First-principles data

amorphous hydrogenated silicon-rich nitride (SiN:H) with 13 atomic percent hydrogen (simulation cell Si52N56H16), reaction Si-H + H2 → Si-H + H2 of one molecule with one Si-H bond, at one 1.46 Å bond picked as typical, with the attacked Si bonded to 1 H, 2 N and 1 Si, and the leaving H to 1 Si, in the product; r2SCAN+rVV10 (remark: the glass is a bond-switching model); distance of the molecule's attacking hydrogen atom from the attacked silicon atom: 1.46 Å